Calculated properties

transition-state theory on rev-vdW-DF2//r²SCAN+rVV10 gives the reaction Ru(tmm)(CO)3 → Ru(tmm)(CO)2* + CO (Ru(tmm)(CO)3 = tricarbonyl(trimethylenemethane)ruthenium) at a full inhibitor layer of benzoic acid (bound by PhCOOH + OH* → C7H5O2* + H2O; 0.7 per nm²) on SiOCH model surface of methylated a-SiO2 (2.8 Si-CH3/nm², 1.4 OH/nm²) (1.45 nm² surface unit cell, gas-phase pressure of 10 Pa) (remark: not checked against measurements; one patch of a glass that a learned potential made; the slab may have a lower form; with estimated vibrations) an Arrhenius activation energy of the surface reaction starting from the adsorbed state at 250 °C of 1.69 eV, a log10[k(250 °C)/s⁻¹] for the adsorbed precursor state reacting of -3.2, a log10 of the back-reaction rate constant in s⁻¹ at 250 °C of 9.5, an E_a for desorption of the gaseous product (Arrhenius, 250 °C) of 0.29 eV, a log10 k_des (k_des in s⁻¹) for the gaseous product at 250 °C of 11.2 and a log10 of the reaction probability at 250 °C of -16.6. transition-state theory on rev-vdW-DF2//r²SCAN+rVV10 gives the reaction Hf(OiPr)4 → Hf(OiPr)3* + OiPr* (Hf(OiPr)4 = tetraisopropoxohafnium) at a full inhibitor layer of aniline (bound by aniline → C6H6N* + ½ H2; 2.0 per nm²), less one molecule per cell, on clean W(110) (1.48 nm² surface unit cell, gas-phase pressure of 10 Pa) (remark: not checked against measurements; an unconfirmed saddle; with estimated vibrations) an Arrhenius activation energy of the surface reaction starting from the adsorbed state at 250 °C of 0.69 eV, a log10[k(250 °C)/s⁻¹] for the adsorbed precursor state reacting of 6.5, a log10 of the back-reaction rate constant in s⁻¹ at 250 °C of 12.1 and a log10 of the forward turnover frequency in s⁻¹ at 250 °C, neglecting the reverse reaction of 4.1. transition-state theory on optB88-vdW//r²SCAN+rVV10 predicts that the reaction Ru(tmm)(CO)3 → Ru(tmm)(CO)2* + CO (Ru(tmm)(CO)3 = tricarbonyl(trimethylenemethane)ruthenium) at a full inhibitor layer of hexafluoroacetylacetone (enol) (bound by Hhfac + NH2* → C5HO2F6* + NH3; 1.7 per nm²), less one molecule per cell, on amorphous Si3N4 with 4.3 NH2 and 4.3 NH per nm² (1.16 nm² cell, gas at 10 Pa) (remark: not checked against measurements; an unconfirmed saddle; its edge-sharing tetrahedra may be unusually reactive; one patch of a glass that a learned potential made; the slab has a lower form; with estimated vibrations) has an Arrhenius activation energy of the surface reaction starting from the adsorbed state at 250 °C of 1.80 eV, a log10[k(250 °C)/s⁻¹] for the adsorbed precursor state reacting of -3.8, a log10 of the back-reaction rate constant in s⁻¹ at 250 °C of 6.9 and a log10 of the reaction probability at 250 °C of -13.4. transition-state theory on ωB97M-V//r²SCAN+rVV10 gives the reaction O-H* + MoO2Cl2 → O-MoO2Cl* + HCl at a full inhibitor layer of butyl(dimethylamino)dimethylsilane (bound by SiMe2(nBu)(NMe2) + H* → SiC6H15* + C2H7N; 2.7 per nm²) on OH-terminated amorphous Al2O3 (7.2 OH nm⁻²) (1.11 nm² surface unit cell, gas-phase pressure of 10 Pa) (remark: not checked against measurements; one patch of a glass that a learned potential made; the slab has a lower form; with estimated vibrations) an Arrhenius activation energy of the surface reaction starting from the adsorbed state at 400 °C of 1.47 eV, a log10[k(400 °C)/s⁻¹] for the adsorbed precursor state reacting of 0.4, a log10 of the back-reaction rate constant in s⁻¹ at 400 °C of 10.8 and a log10 of the reaction probability at 400 °C of -13.4. transition-state theory on optB88-vdW//r²SCAN+rVV10 gives the reaction Ru(tmm)(CO)3 → C7H5O3Ru* + H* (by C-H scission; Ru(tmm)(CO)3 = tricarbonyl(trimethylenemethane)ruthenium) at a full inhibitor layer of C6H6 (bound by C6H6 → C6H6*; 2.5 per nm²) on clean Ru(0001) (1.57 nm² surface unit cell, gas-phase pressure of 10 Pa) (remark: not checked against measurements; an inhibitor lifts off the surface, over an unknown barrier; from a constrained structure, not a true saddle; includes a rearrangement of the surface; the inhibitors move aside, over an unknown barrier; the top may be a constrained point on the way into the layer; with estimated vibrations) an Arrhenius activation energy of the surface reaction starting from the adsorbed state at 250 °C of 0.91 eV, a log10[k(250 °C)/s⁻¹] for the adsorbed precursor state reacting of 3.3, a log10 of the back-reaction rate constant in s⁻¹ at 250 °C of -10.3 and a log10 of the reaction probability at 250 °C of -9.4. transition-state theory on optB88-vdW//r²SCAN+rVV10 gives the reaction [C5H7O2]* + Hf(NMe2)4 → NMe2* + [C5H7O2]Hf(NMe2)3* (Hf(NMe2)4 = tetrakis(dimethylamido)hafnium) at a full inhibitor layer of acetylacetone (enol) (bound by Hacac + OH* → C5H7O2* + H2O; 3.3 per nm²) on OH-terminated amorphous HfO2 (6.7 OH nm⁻²) (1.19 nm² surface unit cell, gas-phase pressure of 10 Pa) (remark: not checked against measurements; from a constrained structure, not a true saddle; one patch of a glass that a learned potential made; with estimated vibrations) an Arrhenius activation energy of the surface reaction starting from the adsorbed state at 250 °C of 2.11 eV, a log10[k(250 °C)/s⁻¹] for the adsorbed precursor state reacting of -11.6 and a log10 of the reaction probability at 250 °C of -22.1.